tetragonal AgO (#127); r²SCAN; ρ: 7.50 g/cc; formation energy with respect to competing phases: 24 meV per atom; cohesive energy: 2.99 eV per atom; DOS(E_F): 0.38 per eV per atom [expt.: AgO (P21/c): density 7.483 g/cm³ (298 K)]
La6InGa (Pm); r2SCAN+rVV10; ρ: 6.57 g/cc; formation energy with respect to competing phases: 51 meV per atom; cohesive energy: 4.22 eV per atom; DOS(E_F): 1.04 per eV per atom
NaLaGe4 (P-3m1); r²SCAN; ρ: 5.16 g/cc; formation energy with respect to competing phases: 7 meV per atom; cohesive energy: 3.86 eV per atom; DOS(E_F): 0.08 per eV per atom
B2 VTc; r²SCAN; ρ: 9.10 g/cc; formation energy with respect to competing phases: -96 meV per atom; cohesive energy: 5.92 eV per atom; DOS(E_F): 0.32 per eV per atom